Calculated properties

compound	symmetry	case	method	remark	result
amorphous In-Ga oxide (In:Ga = 1:1)	-	O atom (bonded to 2 In and 1 Ga; to 3 In and 1 Ga without the defect; 2.87 Å from the defect) at an O vacancy with one H 3.3 Å away (charge -1; as H on metal; the missing O was bonded to 1 In and 2 Ga; the metals nearest to the vacant site are In at 1.5 Å, Ga at 1.7 Å, Ga at 2.7 Å, Ga at 3.5 Å and In at 3.7 Å)	DFT-r2SCAN	such values missed their lab check; a learned potential made the glass; metals trap two of the electrons, and in HSE06 such forms are almost never as stable as charge +1	quadrupole coupling C_Q of ¹⁷O 4.21 MHz; field-gradient asymmetry η 0.67
H interstitial in amorphous In-Hf-O (In:Hf = 5:1)	-	-	DFT-r2SCAN	a learned potential made the glass; not checked against measurements	standard deviation over sites of the lowest single-hop barrier (charge +1, the proton moves to another O) 0.24 eV
bare Ni(111)	-	N atom (in C6H18N3Ti; bonded to 2 C and Ti; one of 2 alike) of the adsorbed product of the step Ti(NMe2)4 → Ti(NMe2)3* + NMe2*, coverage 1.20 per nm²	r2SCAN ΔSCF on r2SCAN+rVV10 geometries	not checked against measurements; the product may have lower forms; the hole is probably overscreened in this small cell	core-level N 1s binding-energy shift (relative to N bonded to 2 C and Ti in gaseous Ti(NMe2)4, after adding the adsorbate-free surface's work function) -0.03 eV; final-state (screening) part of the N 1s shift (relative to N bonded to 2 C and Ti in gaseous Ti(NMe2)4, after adding the adsorbate-free surface's work function) -1.86 eV
diamond (space group Fd-3m) doped with 0.781 at.% substitutional arsenic on carbon sites (1.4×10²¹ atoms/cm³)	-	regularly spaced neutral dopants, constrained to the pristine r2SCAN cell, no SO coupling	HSE06 on r2SCAN geometries	not checked against measurements	Fermi level above the conduction band edge (undoped host with as many electrons in jellium) 0.287 eV
gaseous Ge(NH2)	-	name: amidogermanium	binary-encounter-Bethe (BEB) theory on G0W0 levels//ωB97X-D3(BJ)	not checked against measurements	total electron-impact ionization cross section at 50 eV 7.10 Å²; total electron-impact ionization cross section at 70 eV 7.06 Å²; total electron-impact ionization cross section at 100 eV 6.55 Å²; total electron-impact ionization cross section at 200 eV 4.88 Å²; total electron-impact ionization cross section at 500 eV 2.74 Å²; total electron-impact ionization cross section at 1000 eV 1.63 Å²
MoN	Pnma	Ar trapped at a vacancy of Mo, Ar next to 6 N and 8 Mo	DFT-r2SCAN	rough, from a coarse k-mesh	relaxation volume 9.0 Å³
monoclinic Ga2O3	-	complex formed by Fe incorporated on the Ga sublattice and Mg incorporated on the Ga sublattice, charge +1, spin 3/2, on the Ga site with 6 O at a mean 2.00 Å and the Ga site with 6 O at a mean 2.00 Å, about C1 symmetry, nucleus: O with 1 Fe at 1.91 Å, 2 Ga at 1.91 to 2.07 Å and 1 Mg at 2.20 Å, 1.91 Å from the atom with the most spin	DFT-HSE06	the ground state is unsure	net p spin on the atom (in its PAW sphere) -0.021 electrons
H at the Σ3 (111)[1-10] symmetric tilt grain boundary in bcc Ta	-	most stable site, one solute atom per 0.76 nm²	DFT-r2SCAN	-	shortest H-Ta distance from the solute 1.98 Å; Voronoi volume of the H solute 11.1 Å³
amorphous 3:1:1 indium-gallium-zinc oxide	-	In atom (bonded to 5 O; 3.74 Å from the defect) at an O vacancy with one H 4.0 Å away (charge -1; as H on metal; the missing O was bonded to 2 In and 2 Zn; the metals nearest to the vacant site are Ga at 1.6 Å, In at 1.6 Å, Zn at 2.1 Å, Ga at 3.2 Å and Zn at 3.4 Å)	LAK on r2SCAN geometries	such values missed their lab check, which had only other elements; a learned potential made the glass; it may ionize in a larger cell; metals trap two of the electrons, and in HSE06 such forms are almost never as stable as charge +1	quadrupole coupling C_Q of ¹¹⁵In 312 MHz
fluorite CaF2	-	complex formed by O incorporated on the F sublattice and Y incorporated on the Ca sublattice, Cs geometry, charge q = +1	PBEsol at r2SCAN's lattice	-	bond length O-Y (at the defect) 2.277 Å
Ge transport along the (11-22)/[1-100] symmetric tilt grain boundary in hexagonal close-packed Ru	-	-	DFT-r2SCAN	this method missed its lab check	migration barrier of the pair of substitutional Ge and a vacancy on Ru sites (along [1-100]) 1.98 eV; migration barrier of the pair of substitutional Ge and a vacancy on Ru sites (along [11-2-3]) 1.66 eV
gas-phase abstraction Rh(MeCp)(chd) + Cl → Rh(cyclo[C(CH2)CHCHCHCH])(chd) + HCl	-	chd: 1,3-cyclohexadiene	ωB97M-V//ωB97X-D3(BJ)	this method missed its lab check on activation energies; a lower saddle may exist	activation enthalpy at 298 K (from separated reactants, doublet path) -46.3 kJ/mol
F-modified Mo(100) (2.5 F nm⁻² added to the bare surface)	-	recoil ejection of Mo from the surface, outward normal kick of 7.291 eV, Mo site with 9 Mo-Mo and 1 Mo-F bonds to the surface, 1.70 Å down from the uppermost atom, 0.79 nm² surface cell at 0 K, one trajectory	r2SCAN molecular dynamics	-	force pulling the Mo back (at 15.09 fs) 5.25 eV/Å; force pulling the Mo back (at 32.52 fs) 2.27 eV/Å; force pulling the Mo back (at 51.47 fs) 1.67 eV/Å; force pulling the Mo back (at 71.09 fs) 1.55 eV/Å; force pulling the Mo back (at 100.51 fs) 1.17 eV/Å; force pulling the Mo back (at 133.2 fs) 0.83 eV/Å
the reaction Al(C2H5)2(EtCp)* → Al(C2H5)2* + (EtCp)* on Al-terminated NiAl(100)	-	-	harmonic transition-state theory on RPBE//rev-vdW-DF2	an adsorbate's ring lies on the surface, and has nearly left its metal	log10 of the forward rate constant in s⁻¹ (200 °C) 7.1; log10 of the forward rate constant in s⁻¹ (300 °C) 8.2; log10 of the forward rate constant in s⁻¹ (400 °C) 9.0
rock-salt MgO	-	B incorporated on the O sublattice, charge q = 0, 2S = 3	r2SCAN + T-matrix	not checked against measurements; leaves out scattering by the defect's spin or reorientation	lowest resonant phonon-scattering frequency (sharp or broad, from the scattering phase shifts) 9.9 THz
ordered Hf0.5Zr0.5O2	Pc	complex formed by La incorporated on the Zr sublattice and La incorporated on the Zr sublattice, polar orthorhombic phase, Hf and Zr in alternate (001) planes, charge -1, spin 1/2, about C1 symmetry, nucleus: La with 8 O at 2.30 to 2.85 Å, part of the defect, 2.3 Å from the atom with the most spin	r2SCAN on HSE06 geometries	this charge is never the stable one	net spin on the atom (in its Voronoi cell) 0.035 electrons
wet-etch step in which aqueous F⁻ breaks the Ge-O bond of the SiGe cluster model GeH2(SiH3)-OH	-	extra explicit waters: 3, etchant: 1 M, mechanism: associative	r2SCAN-D4/SMD//B3LYP-D4	this method missed its lab check; rough, as its top isn't a saddle	log10 of the Eyring rate per bond in s⁻¹ (25 °C, 1 mol/L of etchant) -1.4
amorphous In-Ga-Zn oxide (In:Ga:Zn = 5:1:6)	-	O atom (bonded to 2 In and 1 Zn; to 2 In and 2 Zn without the defect; 1.68 Å from the defect) at interstitial H (charge +1; as a hydroxyl; nearest metals Zn at 2.4 Å, In at 2.5 Å, In at 2.6 Å, In at 2.7 Å and In at 3.0 Å)	HSE06 on r2SCAN geometries	such values missed their lab check; a learned potential made the glass; the structure isn't a minimum in HSE06	quadrupole coupling C_Q of ¹⁷O 2.64 MHz
(110) face of alpha-PdCl2	-	reaction Pd* + 2 Cl* + 2 CH3OH(g) → Pd vacancy + Pd(OCH3)2(g) + 2 HCl(g) at a top Pd atom (originally bonded to 4 Cl), surface area of 1.55 nm² per cell	r2SCAN+rVV10	this method missed its lab check on which materials etch	overall reaction energy per atom removed 6.49 eV
amorphous Ga-Zn-O with Ga:Zn = 2:1	-	O atom (neighbours Ga at 1.84 Å (which has 5 O), Ga at 1.86 Å (4 O), Ga at 1.96 Å (3 O); 2.85 Å from the defect) at an O vacancy (charge 0; the missing O was bonded to 3 Ga; nearest metals Ga at 1.5 Å, Ga at 1.9 Å, Ga at 2.2 Å, Ga at 3.1 Å and Zn at 3.4 Å)	LAK with a full core hole on r2SCAN geometries	such values missed their lab check; a learned potential made the glass; includes a lasting rearrangement of the glass	shift of the onset of the O K-edge absorption (relative to the same atom without the defect) -0.84 eV; shift of the centroid of the O K-edge absorption (relative to the same atom without the defect) -0.09 eV
Si0.5Ge0.5(100)-(2×1), with one H on each dimer atom	-	band of the antisymmetric C-H stretch of CH3 bonded to C (6 modes per cell) at the reacting site after the step Si-H* + Hf(NEtMe)4 → Si-Hf(NEtMe)3* + HNEtMe, 1.2 nm² cell	DFT-PBEsol	one random arrangement of the alloy; the product may have lower forms	harmonic wavenumber (intensity-weighted mean) 3031 cm-1
Co	P63/mmc	step kink (close-packed steps, A/B alternating) on the (0001) surface, unreconstructed, from vicinal (-1 3 -2 18), kink spacing 6.1 Å, terrace width 7.7 Å, averaged over A and B steps	r2SCAN+rVV10 on rescaled PBEsol geometries	this method missed its lab check	kink formation energy 160 meV; mean distance between thermal kinks (estimated at 25 °C for independent kinks) 62 nm; mean distance between thermal kinks (estimated at 200 °C for independent kinks) 6.4 nm; mean distance between thermal kinks (estimated at 400 °C for independent kinks) 2.2 nm
isolated slab with 8 metal-atom layers built from bulk P42/nmc ZrO2 in the (112) orientation	-	planes indexed using lattice constants 3.6, 3.6, 5.2 Å, after adsorption of 1 H2O on each face of the 37 Å² cell	r2SCAN on r2SCAN+rVV10 geometries	the same calculation in r2SCAN+rVV10 missed its lab check; the bare film is only metastable; it may have no barrier to the lower form; only metastable	energy change from the bare film (per H2O taken up, negative if favorable) -2.212 eV
Mo2C	Pbcn	F at a vacancy trap on the C sublattice	r2SCAN+rVV10 on rescaled r2SCAN geometries	not checked against measurements	log10 of the vacancies per host atom needed to trap half of the F (100 °C) -9.4; log10 of the vacancies per host atom needed to trap half of the F (400 °C) -5.1; log10 of the vacancies per host atom needed to trap half of the F (800 °C) -3.1